With r2SCAN, we obtain for BeBiPSn (No. 9) a mean distance d_avg of the 2 nearest atoms from the Bi site of 2.564 Å.